Calculated properties

Si dangling bond (backed by three O) with added H near the interface of SiO2 on Si0.75Ge0.25(001) strained to Si, 3.6 Å deep in a-SiO2, measured from interface 2
functional: HISS
remark: one site in one model; shallow levels aren't counted; a lower structure may be missing
thermodynamically stable charge state for all Fermi levels in the Si0.75Ge0.25 gap: 0.00 e